DFT results

formula & symmetry & theory & hole conductivity effective mass (directional harmonic mean) [mₑ] & maximum local spin moment [μ_B] \\
\hline
InFeTa$_{2}$O$_{8}$ & Cm, no. 8 & OFR2 & 3.668 & 4.017 \\